Calculated properties

Compound  Case  Functional  Remark  Result
a free-standing (110) film of 6 cation layers cut from tetragonal (P42/nmc) HfO2  indexed on a 3.6 × 3.6 × 5.2 Å cell, at +3% biaxial strain, bare, held to its symmetry  r2SCAN+rVV10  not checked against measurements; keeps its phase only while its symmetry is held  mean cation Bader charge in cation layer 1 (counted from the surface, mean of both faces) 2.61 e; mean cation Bader charge in cation layer 2 (counted from the surface, mean of both faces) 2.67 e; mean cation Bader charge in cation layer 3 (counted from the surface, mean of both faces) 2.66 e
polar o-phase (Pca21) Hf0.5Zr0.5O2 (011) film with 8 layers of metal ions and vacuum on both sides  polarization along the c axis, alternating Hf/Zr layers, OH⁻ added to the positive side and H⁺ to the negative side, 1 of each per 37 Å² surface cell  r2SCAN+rVV10  not checked against measurements  mean cation Bader charge in cation layer 1 (counted from the polarization's positive face) 2.62 e; mean cation Bader charge in cation layer 2 (counted from the polarization's positive face) 2.65 e; mean cation Bader charge in cation layer 3 (counted from the polarization's positive face) 2.66 e; mean cation Bader charge in cation layer 4 (counted from the polarization's positive face) 2.67 e; mean cation Bader charge in cation layer 5 (counted from the polarization's positive face) 2.67 e; mean cation Bader charge in cation layer 6 (counted from the polarization's positive face) 2.67 e
free-standing ZrO2 slab (parent phase: tetragonal P42/nmc, orientation: (100), cation layers: 8)  indexing cell: 3.6 × 3.6 × 5.2 Å, in-plane lattice: relaxed, reference area: as cut, surfaces: bare  r2SCAN+rVV10  not checked against measurements; the film left that phase as it relaxed, and what it became depends on the search  mean cation Bader charge in cation layer 1 (counted from the surface, mean of both faces) 2.62 e; mean cation Bader charge in cation layer 2 (counted from the surface, mean of both faces) 2.64 e; mean cation Bader charge in cation layer 3 (counted from the surface, mean of both faces) 2.66 e; mean cation Bader charge in cation layer 4 (counted from the surface, mean of both faces) 2.66 e
brookite TiO2(001) (Pbca, free-standing slab, 6 cation layers)  Miller indices based on a 9.2 × 5.4 × 5.1 Å unit cell, each surface carrying 2 extra O in peroxide form per 50 Å² cell  r2SCAN+rVV10  not checked against measurements  mean cation Bader charge in cation layer 1 (counted from the face with the higher vacuum level) 2.29 e; mean cation Bader charge in cation layer 2 (counted from the face with the higher vacuum level) 2.35 e; mean cation Bader charge in cation layer 3 (counted from the face with the higher vacuum level) 2.35 e; mean cation Bader charge in cation layer 4 (counted from the face with the higher vacuum level) 2.35 e; mean cation Bader charge in cation layer 5 (counted from the face with the higher vacuum level) 2.35 e; mean cation Bader charge in cation layer 6 (counted from the face with the higher vacuum level) 2.29 e
a free-standing (110) film of 10 cation layers cut from zinc blende (F-43m) ZnO  indexed on a 4.5 × 4.5 × 4.5 Å cell, bare  r2SCAN+rVV10  not checked against measurements  mean cation Bader charge in cation layer 1 (counted from the surface, mean of both faces) 1.22 e; mean cation Bader charge in cation layer 2 (counted from the surface, mean of both faces) 1.25 e; mean cation Bader charge in cation layer 3 (counted from the surface, mean of both faces) 1.25 e; mean cation Bader charge in cation layer 4 (counted from the surface, mean of both faces) 1.26 e; mean cation Bader charge in cation layer 5 (counted from the surface, mean of both faces) 1.26 e